Q: What does TM give for CoMn2TaO6 (#1)?
A: The highest spin magnetic moment among all atomic sites is 4.158 Bohr magnetons.

Q: What does r2SCAN+rVV10 give for Na2IrF6 (P-31m) (+0.5% biaxial strain in the (0001) plane)?
A: The highest spin magnetic moment among all atomic sites is 0.600 Bohr magnetons.

Task: estimate the DSH result for NaLi2CrF6 (R-3) (on the lattice of NaLi2MoF6).
Answer: highest spin magnetic moment among all atomic sites 2.928 Bohr magnetons

Q: What does HSE give for MnTi3O8 (#166)?
A: The highest spin magnetic moment among all atomic sites is 3.000 Bohr magnetons and the median energy of optical transitions is 7.332 eV.